First-principles data

Q: What does optB86b-vdW give for SiHF3 (space group Cmc21) (at 1.5 GPa)?
A: The calculated bandgap energy is 8.34 eV.

Q: What does SCAN give for GaSeI (space group P2_1/m)?
A: The calculated bandgap energy is 1.03 eV.

Task: estimate the PBEsol result for AgBa2P (space group R3m).
Answer: calculated bandgap energy 0.75 eV

Q: What does HSE06 give for In3AuBa2 (space group Cm) (+3% (001) biaxial strain, out-of-plane dimension fixed)?
A: The calculated bandgap energy is 0.00 eV.

Task: estimate the vdW-DF3-opt1 result for In4TeSe2S (space group Cm).
Answer: calculated bandgap energy 0.34 eV

Q: What does HSE12+SOC give for Al2RuCa (space group P4/mmm) (lattice parameters set to CaRuGa2 values)?
A: The calculated bandgap energy is 0.00 eV.

Task: estimate the MN12-SX result for PbK2I4 (space group C2/m).
Answer: calculated bandgap energy 3.34 eV

Task: estimate the HSE06 result for Ga2La3 (space group I4/mmm) (+3% (001) biaxial strain, out-of-plane dimension fixed).
Answer: calculated bandgap energy 0.00 eV